r²SCAN+rVV10 gives potassium silver gold telluride (K$_2$AgAuTe$_2$) (space group P2/m) (remark: without LO-TO splitting) a highest phonon wavenumber at q = 0 (without LO–TO splitting) of 217 cm-1.
r²SCAN gives calcium rhodium boride (CaRh$_2$B$_2$) (space group Fddd) a root-mean-square Fermi speed ⟨v_F²⟩^(1/2) of 4.39 10⁵ m/s.
r²SCAN predicts that Hf$_2$Mo$_3$Zn intermetallic (space group R$\bar{3}$m) has a magnetic moment of 0.00 Bohr magnetons per atom.
r²SCAN predicts that cesium tungsten oxide (Cs$_2$W$_2$O$_7$) (space group P2$_1$/c) has a low-frequency dielectric constant of 12.3.
r²SCAN gives yttrium indium nitride (Y$_3$InN) (space group Pm$\bar{3}$m) an E$_{form}$ of -1.18 eV per atom.
r²SCAN, averaged at 300 K gives SiN (space group Cmc2$_1$) an average hole effective mass of 0.62 m_e.
r²SCAN gives barium gallium oxide (BaGa$_2$O$_4$) (space group Ama2) a magnetic moment of 0.00 Bohr magnetons per atom.
r²SCAN predicts that barium palladium bromide (BaPdBr$_6$) (space group R$\bar{3}$) has a principal component of the electric field gradient at the bromine nucleus of 53.54 10²¹ V/m², an EFG asymmetry parameter η at Br of 0.22, a pure quadrupole resonance frequency of Br-79 of 201.4 MHz and a ⁷⁹Br NQCC of 399.6 MHz.